First-principles data

- Pd<sub>3</sub>AuGa<sub>4</sub> (No. 146): DFT-r2SCAN occupation n_4d per Pd atom 9.3, DOS-weighted average of E − E<sub>F</sub> over occupied Pd 4d states -3.88 eV, occupation n_5d per Au atom 9.5, DOS-weighted average of E − E<sub>F</sub> over occupied Au 5d states -5.82 eV, occupation n_4s per Ga atom 1.1, DOS-weighted average of E − E<sub>F</sub> over occupied Ga 4s states -7.15 eV
- LaYFe<sub>2</sub>Si<sub>4</sub> (No. 6): DFT-r2SCAN occupation n_3d per Fe atom 7.0, DOS-weighted average of E − E<sub>F</sub> over occupied Fe 3d states -1.98 eV, occupation n_3p per Si atom 2.9, DOS-weighted average of E − E<sub>F</sub> over occupied Si 3p states -3.46 eV
- Cu<sub>3</sub>SiSeS<sub>3</sub> (No. 8): DFT-r2SCAN occupation n_3d per Cu atom 9.7, DOS-weighted average of E − E<sub>F</sub> over occupied Cu 3d states -2.13 eV, occupation n_3p per Si atom 2.2, occupation n_4p per Se atom 4.7, DOS-weighted average of E − E<sub>F</sub> over occupied Se 4p states -3.53 eV, occupation n_3p per S atom 4.8
- YbV<sub>4</sub>O<sub>8</sub> (No. 14): r2SCAN+U occupation n_5d per Yb atom 1.0, DOS-weighted average of E − E<sub>F</sub> over occupied Yb 5d states -5.17 eV, occupation n_4f per Yb atom 13.3, DOS-weighted average of E − E<sub>F</sub> over occupied Yb 4f states -1.46 eV, occupation n_3d per V atom 3.1, DOS-weighted average of E − E<sub>F</sub> over occupied V 3d states -3.03 eV
- CeOs2B2 (Fddd): DFT-r2SCAN occupation n_5d per Ce atom 2.1, DOS-weighted average of E − E<sub>F</sub> over occupied Ce 5d states -2.97 eV, occupation n_4f per Ce atom 1.1, DOS-weighted average of E − E<sub>F</sub> over occupied Ce 4f states -0.69 eV, occupation n_5d per Os atom 6.9, DOS-weighted average of E − E<sub>F</sub> over occupied Os 5d states -3.13 eV
- GdPt<sub>4</sub>In (No. 216): DFT-r2SCAN occupation n_5s per In atom 1.3, DOS-weighted average of E − E<sub>F</sub> over occupied In 5s states -5.56 eV, occupation n_5p per In atom 1.9, DOS-weighted average of E − E<sub>F</sub> over occupied In 5p states -4.20 eV
- Rb<sub>3</sub>TeSe<sub>2</sub> (No. 189): r2SCAN+rVV10 occupation n_4p per Se atom 4.8, band center ε_4p − E<sub>VBM</sub> of occupied Se states -1.82 eV
- La<sub>2</sub>AuAl<sub>3</sub> (No. 69): DFT-r2SCAN occupation n_5d per La atom 2.1, DOS-weighted average of E − E<sub>F</sub> over occupied La 5d states -1.95 eV, occupation n_4f per La atom 0.1, DOS-weighted average of E − E<sub>F</sub> over occupied La 4f states -1.51 eV, occupation n_5d per Au atom 9.5, DOS-weighted average of E − E<sub>F</sub> over occupied Au 5d states -4.93 eV
- SnIr<sub>2</sub>Te<sub>6</sub> (No. 12): r2SCAN+rVV10 occupation n_5s per Sn atom 1.7, DOS-weighted average of E − E<sub>F</sub> over occupied Sn 5s states -7.06 eV, occupation n_5p per Sn atom 2.2, occupation n_5d per Ir atom 8.1, DOS-weighted average of E − E<sub>F</sub> over occupied Ir 5d states -3.09 eV, occupation n_5s per Te atom 1.8
- C15H15NO3S (P-1): r2SCAN+rVV10 occupation n_2p per C atom 2.9, band center ε_2p − E<sub>VBM</sub> of occupied C states -4.17 eV, occupation n_1s per H atom 0.7, band center ε_1s − E<sub>VBM</sub> of occupied H states -5.16 eV, occupation n_2p per O atom 4.7, band center ε_2p − E<sub>VBM</sub> of occupied O states -3.34 eV
- K<sub>3</sub>Np<sub>2</sub>PuS<sub>6</sub> (No. 12): r2SCAN+rVV10 occupation n_5f per Pu atom 5.3, band center ε_5f − E<sub>VBM</sub> of occupied Pu states -0.75 eV, occupation n_3p per S atom 4.7, band center ε_3p − E<sub>VBM</sub> of occupied S states -3.14 eV
- YNi12B6 (Cmc21): DFT-r2SCAN occupation n_4d per Y atom 1.9, DOS-weighted average of E − E<sub>F</sub> over occupied Y 4d states -3.01 eV, occupation n_3d per Ni atom 8.8, DOS-weighted average of E − E<sub>F</sub> over occupied Ni 3d states -2.44 eV, occupation n_2p per B atom 2.8, DOS-weighted average of E − E<sub>F</sub> over occupied B 2p states -4.63 eV
- Au<sub>4</sub>Al<sub>3</sub>Sn (No. 25): DFT-r2SCAN occupation n_5d per Au atom 9.6, DOS-weighted average of E − E<sub>F</sub> over occupied Au 5d states -5.58 eV, occupation n_3p per Al atom 2.2, DOS-weighted average of E − E<sub>F</sub> over occupied Al 3p states -4.30 eV, occupation n_5s per Sn atom 1.6, DOS-weighted average of E − E<sub>F</sub> over occupied Sn 5s states -7.35 eV
- Sr3YZn4 (P4/mmm): DFT-r2SCAN occupation n_4d per Y atom 2.7, DOS-weighted average of E − E<sub>F</sub> over occupied Y 4d states -1.58 eV, occupation n_3d per Zn atom 10, DOS-weighted average of E − E<sub>F</sub> over occupied Zn 3d states -7.21 eV
- Ca<sub>4</sub>PdGe (No. 15): DFT-r2SCAN occupation n_4d per Pd atom 9.7, DOS-weighted average of E − E<sub>F</sub> over occupied Pd 4d states -3.06 eV, occupation n_4s per Ge atom 1.8, DOS-weighted average of E − E<sub>F</sub> over occupied Ge 4s states -8.05 eV, occupation n_4p per Ge atom 4.4, DOS-weighted average of E − E<sub>F</sub> over occupied Ge 4p states -1.66 eV
- Ti<sub>2</sub>AlC (No. 160): DFT-r2SCAN occupation n_3d per Ti atom 2.8, DOS-weighted average of E − E<sub>F</sub> over occupied Ti 3d states -2.22 eV, occupation n_3p per Al atom 2.3, DOS-weighted average of E − E<sub>F</sub> over occupied Al 3p states -2.60 eV, occupation n_2p per C atom 3.3, DOS-weighted average of E − E<sub>F</sub> over occupied C 2p states -3.48 eV
- C30H28N6NiO4S2 (P-1): r2SCAN+rVV10 occupation n_2p per N atom 3.4, band center ε_2p − E<sub>VBM</sub> of occupied N states -5.74 eV, occupation n_1s per H atom 0.6, band center ε_1s − E<sub>VBM</sub> of occupied H states -6.83 eV, occupation n_3d per Ni atom 8.6, band center ε_3d − E<sub>VBM</sub> of occupied Ni states -1.30 eV
- Na<sub>2</sub>ZrTe<sub>2</sub>Se (No. 12): r2SCAN+rVV10 occupation n_4d per Zr atom 2.6, occupation n_5s per Te atom 1.8, band center ε_5s − E<sub>VBM</sub> of occupied Te states -10.40 eV, occupation n_5p per Te atom 4.8, band center ε_5p − E<sub>VBM</sub> of occupied Te states -1.89 eV, occupation n_4p per Se atom 4.8
- HfTiIn<sub>2</sub> (No. 123): DFT-r2SCAN occupation n_5d per Hf atom 3.1, DOS-weighted average of E − E<sub>F</sub> over occupied Hf 5d states -1.88 eV, occupation n_3d per Ti atom 2.9, DOS-weighted average of E − E<sub>F</sub> over occupied Ti 3d states -1.44 eV, occupation n_5s per In atom 1.0, DOS-weighted average of E − E<sub>F</sub> over occupied In 5s states -6.40 eV
- AgZnGaF6 (P-31c): DFT-r2SCAN occupation n_4d per Ag atom 10, band center ε_4d − E<sub>VBM</sub> of occupied Ag states -0.56 eV, occupation n_3d per Zn atom 10, band center ε_3d − E<sub>VBM</sub> of occupied Zn states -4.62 eV, occupation n_4s per Ga atom 0.4, band center ε_4s − E<sub>VBM</sub> of occupied Ga states -7.58 eV
- Ag<sub>2</sub>ZnSiO<sub>4</sub> (No. 82): DFT-r2SCAN occupation n_2p per O atom 5.2, band center ε_2p − E<sub>VBM</sub> of occupied O states -3.60 eV
- Sc<sub>4</sub>GeC<sub>2</sub> (No. 63): DFT-r2SCAN occupation n_3d per Sc atom 1.7, occupation n_4s per Ge atom 1.5, DOS-weighted average of E − E<sub>F</sub> over occupied Ge 4s states -8.17 eV, occupation n_4p per Ge atom 3.3, DOS-weighted average of E − E<sub>F</sub> over occupied Ge 4p states -1.90 eV, occupation n_2p per C atom 3.5
- Sc<sub>5</sub>Ga<sub>2</sub>Ge<sub>2</sub> (No. 64): DFT-r2SCAN occupation n_3d per Sc atom 1.8, DOS-weighted average of E − E<sub>F</sub> over occupied Sc 3d states -1.47 eV, occupation n_4s per Ga atom 1.2, DOS-weighted average of E − E<sub>F</sub> over occupied Ga 4s states -6.29 eV, occupation n_4p per Ga atom 2.7, DOS-weighted average of E − E<sub>F</sub> over occupied Ga 4p states -1.78 eV
- Tm<sub>3</sub>Sb (No. 86): r2SCAN+rVV10 occupation n_5d per Tm atom 2.1, DOS-weighted average of E − E<sub>F</sub> over occupied Tm 5d states -1.53 eV, occupation n_5s per Sb atom 1.4, DOS-weighted average of E − E<sub>F</sub> over occupied Sb 5s states -10.13 eV, occupation n_5p per Sb atom 3.7, DOS-weighted average of E − E<sub>F</sub> over occupied Sb 5p states -3.46 eV
- CuInAl4S8 (R3m): DFT-r2SCAN occupation n_3d per Cu atom 9.8, band center ε_3d − E<sub>VBM</sub> of occupied Cu states -1.26 eV, occupation n_5s per In atom 0.9, band center ε_5s − E<sub>VBM</sub> of occupied In states -6.83 eV, occupation n_5p per In atom 1.6, occupation n_3p per Al atom 1.6
- La<sub>3</sub>Mg<sub>3</sub>TlIn<sub>2</sub> (No. 189): DFT-r2SCAN occupation n_5d per La atom 2.2, DOS-weighted average of E − E<sub>F</sub> over occupied La 5d states -1.66 eV, occupation n_4f per La atom 0.1, DOS-weighted average of E − E<sub>F</sub> over occupied La 4f states -1.03 eV, occupation n_6s per Tl atom 1.5, DOS-weighted average of E − E<sub>F</sub> over occupied Tl 6s states -7.19 eV
- C14 Laves phase DyRe<sub>2</sub>: DFT-r2SCAN occupation n_5d per Dy atom 2.3, DOS-weighted average of E − E<sub>F</sub> over occupied Dy 5d states -2.38 eV, occupation n_5d per Re atom 5.9, DOS-weighted average of E − E<sub>F</sub> over occupied Re 5d states -2.76 eV
- LaRh<sub>2</sub>SnGe (No. 129): DFT-r2SCAN occupation n_4p per Ge atom 2.7, DOS-weighted average of E − E<sub>F</sub> over occupied Ge 4p states -3.46 eV
- TlY(SeO4)2 (C2/m): DFT-r2SCAN occupation n_6s per Tl atom 2.0, band center ε_6s − E<sub>VBM</sub> of occupied Tl states -1.70 eV, occupation n_6p per Tl atom 0.4, band center ε_6p − E<sub>VBM</sub> of occupied Tl states -2.42 eV, occupation n_4d per Y atom 1.1, band center ε_4d − E<sub>VBM</sub> of occupied Y states -3.35 eV
- FeSnOS (No. 129): DFT-r2SCAN occupation n_3d per Fe atom 6.2, DOS-weighted average of E − E<sub>F</sub> over occupied Fe 3d states -4.05 eV, occupation n_5s per Sn atom 1.8, DOS-weighted average of E − E<sub>F</sub> over occupied Sn 5s states -6.51 eV, occupation n_5p per Sn atom 1.5, DOS-weighted average of E − E<sub>F</sub> over occupied Sn 5p states -4.14 eV
- YMg<sub>7</sub>Cu<sub>5</sub> (No. 44): DFT-r2SCAN occupation n_4d per Y atom 2.7, DOS-weighted average of E − E<sub>F</sub> over occupied Y 4d states -1.65 eV, occupation n_3d per Cu atom 9.8, DOS-weighted average of E − E<sub>F</sub> over occupied Cu 3d states -3.10 eV
- RbCr<sub>4</sub>TiSe<sub>8</sub> (No. 12): DFT-r2SCAN occupation n_4p per Se atom 4.7, DOS-weighted average of E − E<sub>F</sub> over occupied Se 4p states -3.58 eV